{"formula": "fluorinated α-Al2O3(0001), θ(F) = 10.2 nm⁻²", "case": "top Al atom (originally bonded to 3 F and 3 O) carrying 3 Br (the surface has 3 F fewer), rebuilt surface structure, A_cell = 1.37 nm²", "xc": "r2SCAN+rVV10", "remark": "a state may be metastable; the surface has many rebuilt forms, and lower ones may exist", "outward displacement of the Al atom [Å]": 0.11}